## the gas-phase dissociative electron attachment e⁻ + MnO2 → MnO⁻ + O
r2SCAN-D4//ωB97X-D3(BJ) results
remark: not checked against measurements
0 K thermochemical threshold energy: 3.59 eV